| crystal | space group | case | method | remark | result |
|---|---|---|---|---|---|
| magnesium tungsten nitride Mg₃WN₄ | Pmn2₁, No. 31 | tungsten-site vanadium, on 1 of 4 sublattice sites | PBEsol | - | net spin magnetic moment per cell 1 μ_B; highest spin moment of any atom 0.163 μ_B |
| lithium scandium manganese selenide Li₂ScMnSe₄ | P2/m, No. 10 | selenium-site arsenic (As(Se)) (next to 3 Li, 2 Mn and 1 Sc), on 1 of 16 sublattice sites | PBEsol+DMFT | - | max. long-lived d moment (PM state) 4.130 μ_B; maximum short-time (τ = 0) d-shell moment 4.221 μ_B |
| Al₄PAsBiSb | Pm, No. 6 | - | PET-OMAD-S (machine-learned potential) | - | enthalpy of formation -0.17 eV atom⁻¹ |
| ordered Hf₀.₂₅Zr₀.₇₅PtPd₂ | I4/mmm, No. 139 | - | PBEsol | - | enthalpy of formation -0.95 eV atom⁻¹ |
| lithium manganese fluoride Li₂MnF₅ | P1̄, No. 2 | - | HSE06 | - | computed maximum gap around the Fermi energy 4.364 eV; computed occupied-unoccupied gap 4.364 eV; highest spin moment of any atom 3.455 μ_B |
| palladium telluride Pd₂Te₃ | R3̄m, No. 166 | (112̄0) surface plane, d_slab = 6.0 Å | PBEsol | - | specific surface energy 0.67 J/m² |
| intermetallic Ca₂RuCuZn₆ | C2/m, No. 12 | - | HSE06 | - | DOS near E_F (about ±0.4 eV) 0.338 states/eV per atom |
| intermetallic Au₃Zn | P6̄m2, No. 187 | zinc-site cadmium (Cd(Zn)), on 1 of 9 sublattice sites | HLE17 | doubtful | DOS near E_F (about ±0.4 eV) 0.307 states/eV per atom |